Computed values

TeS in P1, at 300 K
functional: r2SCAN+rVV10
frequency below which heat is carried (50%): 31 cm-1
frequency below which heat is carried (90%): 66 cm-1

FeTiSi in No. 38
functional: r2SCAN + spin-orbit coupling
magnetic anisotropy constant: 0.032 MJ/m³
magnetic anisotropy energy: 0.0078 meV per magnetic atom

RhSc₃Li₃O₈ in No. 166
functional: r2SCAN shifted to the HSE06 gap
direct absorption at 589 nm: 7.6 per μm

AuPd₃Ta in No. 12
functional: r²SCAN
quadrupole coupling size (Au): 111 MHz
highest NQR line (Au): 60.9 MHz